r2SCAN gives a free-standing 0.37 nm thick (101) film of CuAl2 [I4/mcm] (6 atomic layers, both faces Al-terminated and cut 0.34 Å above the next Cu layer) (remark: this method missed its lab check on elements' work functions) a work function of 4.58 eV. rev-vdW-DF2//r2SCAN+rVV10 predicts that the Ru(0001) surface carrying 5.3 adsorbed oxygen atoms per nm², with no termination before adsorption (0.76 nm² cell) (remark: r2SCAN+rVV10 missed its lab check on level shifts) has a work function of 5.64 eV and a change in work function from the unmodified surface of 0.40 eV. rev-vdW-DF2//r2SCAN+rVV10 predicts that the Mo(100) surface carrying 20.2 adsorbed fluorine atoms per nm², with no termination before adsorption (0.79 nm² cell) (remark: a rebuilt layer, which a real surface needn't reach; r2SCAN+rVV10 missed its lab check on level shifts; r2SCAN+rVV10's magnetism here may be an artefact) has a work function of 6.35 eV and a change in work function from the unmodified surface of 1.99 eV. r2SCAN gives a free-standing 0.95 nm thick (110) film of cubic Ir (iridium) [Fm-3m] (7 atomic layers) (remark: this method missed its lab check on elements' work functions) a work function of 5.05 eV.